DFT results

Compound; Space group; Case; Functional; Result; measured
CuBr; P6222; -; HSE06; calculated direct gap E_g^dir 2.13 eV; CuBr (cubic, F-43m): band gap 2.94 eV (300 K, direct)
CsMgF3; Pm-3m; -; HSE06; "calculated direct gap E_g^dir 9.01 eV; mass density 4.77 g/cc; formation energy ΔE_cp relative to the most competing phases 65 meV/atom"; -
K2Ag2SiS4; Fddd; -; HSE06; calculated direct gap E_g^dir 3.39 eV; -
FrCsTe; P-62m; -; HSE06; calculated direct gap E_g^dir 2.10 eV; -
ScZn3P3; P63/mmc; -; HSE06; "calculated direct gap E_g^dir 1.44 eV; mass density 4.27 g/cc; formation energy ΔE_cp relative to the most competing phases 30 meV/atom"; -
Ni2In-type SrF2; -; -; HSE06; calculated direct gap E_g^dir 8.29 eV; -
KCd4As3; P4/mmm; -; HSE06; calculated direct gap E_g^dir 0.48 eV; -
RhNbO4; Cmcm; -; HSE06; calculated direct gap E_g^dir 1.41 eV; -
orthorhombic AgBiS2; Pnnm; -; HSE06; calculated direct gap E_g^dir 0.79 eV; -
orthorhombic LiCaN; Pnma; -; HSE06; calculated direct gap E_g^dir 2.43 eV; -
matlockite-type CaBrF; -; -; HSE06; calculated direct gap E_g^dir 6.51 eV; -
Y2CuTe3I; P3m1; -; HSE06; calculated direct gap E_g^dir 1.79 eV; -
orthorhombic MnB2O4; Ama2; -; r2SCAN+U; calculated direct gap E_g^dir 5.08 eV; -
Hf2GeO6; C2/c; -; HSE06; calculated direct gap E_g^dir 4.98 eV; -
monoclinic Rb2KAgF6; P2_1/c; -; r2SCAN; calculated direct gap E_g^dir 1.55 eV; -
tetragonal TlCuZnS2; I-4m2; -; HSE06; calculated direct gap E_g^dir 1.92 eV; -
chalcopyrite CuGaSe2; I-42d; -; r2SCANh; "calculated direct gap E_g^dir 1.27 eV; mass density 5.56 g/cc"; band gap 1.68 eV (chalcopyrite), density 5.56 g/cm³ (chalcopyrite)
monoclinic Bi2O2Se; C2/m; -; HSE06; calculated direct gap E_g^dir 1.69 eV; -
orthorhombic Tl2Au2HfSe4; C222; no spin; r2SCAN+rVV10; calculated direct gap E_g^dir 1.52 eV; -
Li4ZnF6; C2; -; HSE06; calculated direct gap E_g^dir 8.79 eV; -
monoclinic MnMoF5; C2/c; -; r2SCAN+U; calculated direct gap E_g^dir 4.11 eV; -
orthorhombic Tl3AgO2F4; Pmc2_1; -; r2SCAN; calculated direct gap E_g^dir 1.34 eV; -
2H-AuAlO2; -; -; r2SCANh; "calculated direct gap E_g^dir 2.67 eV; mass density 9.61 g/cc; formation energy ΔE_cp relative to the most competing phases 14 meV/atom"; -
LaTcO3; Pnma; -; r2SCAN; calculated direct gap E_g^dir 0.54 eV; -
tetragonal CuInI2; I4/mcm; -; HSE06; "calculated direct gap E_g^dir 0.91 eV; mass density 5.64 g/cc; formation energy ΔE_cp relative to the most competing phases 49 meV/atom"; -
orthorhombic CrF3; Imma; -; HSE06; "calculated direct gap E_g^dir 5.13 eV; mass density 3.51 g/cc"; CrF3 (rhombohedral, R-3c): density 3.8 g/cm³
orthorhombic Be3SiO5; Cmc2_1; -; r2SCAN; calculated direct gap E_g^dir 6.64 eV; -
rhombohedral MgPO3F; R-3; -; HSE06; calculated direct gap E_g^dir 8.27 eV; -
cubic NaAgTe; F-43m; -; HSEsol; "calculated direct gap E_g^dir 1.33 eV; mass density 5.44 g/cc; formation energy ΔE_cp relative to the most competing phases 80 meV/atom"; -
AcCuSe2; P21/c; -; HSE06; calculated direct gap E_g^dir 1.77 eV; -
tetragonal NaLiBa2F6; P4/mbm; -; HSE06; calculated direct gap E_g^dir 8.55 eV; -
monoclinic BaBiF6; C2; -; r2SCAN; calculated direct gap E_g^dir 1.36 eV; -